Simulation summary

Si7 Sn1 (Pmm2), on the lattice of GeSi7 by B1WC => theoretical bandgap energy 0.85 eV
Hg2Zn4S3Se3 (P3m1), +2% uniaxial strain along [0001] by Stillinger-Weber (force field) => atomic volume 23.2 Å^3/atom
Hf2 Sb1 Ti1 (P4/mmm) by HSE12s => total magnetic moment per atom 0.53 μB/atom
Au2 Ga2 Se1 Te3 (C2) by PBEsol => atomic volume 28.1 Å^3/atom
thiophosphoryl trifluoride (Pmn21), at 1.5 GPa by r²SCAN+D3(BJ) => theoretical minimum direct band gap 5.300 eV
Ag1 Al1 Mn1 Te3 (P1) by optB86b-vdW => largest local magnetic moment (spin contribution) 4.110 μ_B
In1 N2 Sc1 (R-3m) by PBEsol => atomic volume 11.9 Å^3/atom
Ga1 Ni1 W1 (P-62m) by PBEsol+DMFT => theoretical bandgap energy 0.00 eV